Calculated properties

Within HSE06, a substitutional cadmium impurity in Si (silicon) (charge -1, spin 1/2, about Cs symmetry, nucleus: Si with 4 Si at 2.36 Å, 3.72 Å from the atom with the most spin, mean of 2 alike) (remark: sensitive to the k-mesh; the isotropic part lacks core polarization) is found to have an isotropic ²⁹Si hyperfine coupling a of -21.3 MHz and an axial ²⁹Si hyperfine coupling b (A∥ = a + 2b) of -4.81 MHz.